First-principles data

formula	space group	method	result
orthorhombic Mg2GaVN4	Pmn21	r2SCAN shifted to the HSE06 gap	direct absorption edge (α = 1 μm⁻¹) 3.82 eV; computed E_onset − E_g 0.19 eV; direct absorption edge (α = 10 μm⁻¹) 4.11 eV; absorption coefficient at 589 nm from direct transitions 0.00 per μm; theoretical maximum power conversion efficiency of a 0.5 μm thick solar cell from direct absorption 0.3 %
tetragonal Ni6CuAl	P4/mmm	DFT (r2SCAN)	plasma frequency 4.95 eV; rms electron group velocity at E_F 3.86 ×10⁵ m/s; ρ_0λ product 9.21 ×10⁻¹⁶ Ω m²; lowest Drude plasma frequency 4.74 eV; ω_p,max 5.05 eV; resistivity scaling figure of merit ρλ for the best axis 9.14 ×10⁻¹⁶ Ω m²
tetragonal La2RhTl8	P4/mmm	DFT (r2SCAN)	plasma frequency 4.13 eV; rms electron group velocity at E_F 6.26 ×10⁵ m/s; ρ_0λ product 19.1 ×10⁻¹⁶ Ω m²; lowest Drude plasma frequency 3.39 eV; ω_p,max 4.45 eV; resistivity scaling figure of merit ρλ for the best axis 16.8 ×10⁻¹⁶ Ω m²
tetragonal Zr5Zn3	P4/mmm	DFT (r2SCAN)	electronic density of states at the Fermi level N(E_F) 0.78 per eV per atom